Calculated properties

Compound, Symmetry, Case, Functional, Remark, Result
CaGa2AlAs3, R3m, (11-20) surface, r2SCAN meta-GGA, "on (11−20), N next to Al, H to As and Ca", barrier to splitting adsorbed NH3 in r2SCAN 1.01 eV; transition-state energy for splitting NH3 in r2SCAN -0.22 eV
monoclinic Ta₈CuY₄NaCs₂O₂₈, C2, -, HSE06 hybrid DFT, -, formation energy -2.98 eV/atom
Hg3W8S16, P-3m1, -, r2SCAN meta-GGA, -, density 7.49 g/cm³; energy above competing phases 17 meV/atom; cohesive energy 4.95 eV/atom
normal spinel magnesium aluminate, -, "neutral vacancy on the oxygen sublattice (V_O), O-rich", DFT (PBEsol), -, formation energy 6.69 eV
spinel magnesium orthosilicate, -, (110) facet, r2SCAN meta-GGA, -, surface energy 1.97 J/m2
orthorhombic HfCo₂Si, Cmcm, -, r2SCAN meta-GGA, -, volume 13.5 Å³/atom
Sc3PtIn2, P-3m1, -, r2SCAN meta-GGA, -, magnetic moment 0.00 μB/atom
tetragonal Ga₅NiSc, P4/mmm, "(102) facet, no spin", r2SCAN meta-GGA, -, surface energy 1.07 J/m2
orthorhombic BiRh₂, Pnma, "(100) facet, slab: large", the study of adsorption in BEEF-vdW (on RPBE's structures), -, spread of the adsorption energy of OH over BEEF-vdW's ensemble 0.16 eV; spread of the adsorption energy of OOH over BEEF-vdW's ensemble 0.29 eV; spread of the adsorption energy of OH less that of OOH over BEEF-vdW's ensemble 0.16 eV
orthorhombic MoAgNaO₄, Imma, -, "the study of doping limits (r2SCAN, against HSE06's band edges)", -, n-type doping limit below the conduction-band bottom 1.96 eV
cubic GaBiBa₂O₆, Fm3̄m, (210) facet, r2SCAN+rVV10, -, surface energy 1.26 J/m2
tetragonal TiAg₂Cs₂Te₄, P4₂/mcm, -, r2SCAN+rVV10, -, volume 35.1 Å³/atom
rhombohedral TaTiZrSrN₄, R3m, -, r2SCAN meta-GGA, -, formation energy -1.52 eV/atom
LaAc2GaN3, Cmc21, -, r2SCAN meta-GGA, -, shear modulus 45 GPa; Young's modulus 116 GPa
rhombohedral Sn₃V₄Ta₃C₅, R3m, compare: mixture, DFT (PBEsol), -, volume in PBEsol 12.99 Å³ per atom; formation energy in PBEsol -0.452 eV per atom; largest moment on an atom in PBEsol 0.00 μB
CeTeCl, Pnma, -, r2SCAN+rVV10, -, bulk modulus 62 GPa